otherwise clean InP(110), reaction Al(CH3)2* → AlCH3* + CH3* (decomposition of an adsorbed fragment; the group's CH3 moves to a surface In atom that is bonded to its site, and its Al atom bonds to a surface P atom that is two bonds from its site) at two bonded surface atoms (In-CH3 and P-Al(CH3)2), 1.47 nm² cell by r2SCAN+rVV10 (remark: the initial surface has a lower form; the surface rearranged as it relaxed) => zero-point vibrational energy (ZPVE) correction to the reaction energy 0.00 eV
zincblende SiGe, nickel incorporated on the silicon sublattice, an ordered alloy, charge -1, spin 1/2, about Cs symmetry, nucleus: Si with 4 Ge at 2.40 to 2.43 Å, 3.71 Å from the atom with the most spin, mean of 2 alike by r2SCAN on HSE06 geometries (remark: not the lowest state that a search found; not HSE06's ground state) => atomic spin population (Voronoi partitioning) 0.013 electrons
hydroxylated monoclinic HfO2(-111), with 2.3 terminal OH and 2.3 bridging OH per nm², reaction O-H* + BBr3 → O-BBr2* + HBr (first ligand exchange), cell area 1.31 nm² by rev-vdW-DF2//r2SCAN+rVV10 (remark: not checked against measurements) => E(separated products) − E(separated reactants) -0.89 eV, reaction energy ΔE at the best site sampled, with reactants and products at infinite separation -2.23 eV
non-crystalline In-Ga oxide of metal composition In:Ga = 3:1, O atom (bonded to 3 In and 1 Ga; 3.72 Å from the defect) at interstitial H (charge +1; as a hydroxyl; nearest metals Ga at 2.4 Å, In at 2.6 Å, In at 2.7 Å, In at 2.9 Å and In at 3.1 Å) by r2SCAN (remark: such values missed their lab check; a learned potential made the glass) => NQCC C_Q for ¹⁷O 2.22 MHz, EFG asymmetry parameter η 0.42